Calculations on Al3CdLiAs4 [P-43m] with DD-RSH-CAM with spin-orbit coupling yield a calculated bandgap energy of 2.0 eV. With r²SCAN+rVV10, we obtain for Na3Ti8B18 [P-6m2] a crystallographic density Dx of 3.70 g/cm3, a cohesive energy Ec of 6.29 eV atom⁻¹ and an electronic density of states at the Fermi level N(EF) of 0.16 per eV per atom. Calculations on Pt24Mn7Th [Pm-3m] with r²SCAN yield a highest magnetic moment on any atom of 4.16 μB, a volume magnetization μ0M of 0.77 T, a magnitude of the spin polarisation P at the Fermi energy of 15 % and a ferromagnetic stabilization energy relative to the lowest competing magnetic order of 12 meV per magnetic atom. Calculations on RuSrLi2Si [Cmcm] with r²SCAN yield a magnetization M of 0.0 Bohr magnetons per atom.